Calculated properties

monoclinic HfO$_2$($\bar{1}$11) after fluorination to a coverage of 18.3 F/nm², recoil ejection of HfF from the surface, HfF (bridging ligands included) kicked normal to and out of the surface, 3 Hf-O, 3 Hf-F and 1 F-Hf bonds to the surface, Hf lying 2.23 Å below the top atom, 1.31 nm² lateral cell, 0 K
functional: r²SCAN
pre-kick mean Hf-O bond length to the surface: 2.06 Å
pre-kick mean Hf-F bond length to the surface: 2.17 Å
fluorine–hafnium bond length to the surface before the kick: 2.37 Å
pre-kick Hf-F bond length in the group: 1.99 Å
summed Bader atomic charges of the moiety before the momentum kick: 1.98 e
q$_{Bader}$ of the kicked Hf (before the kick): 2.68 e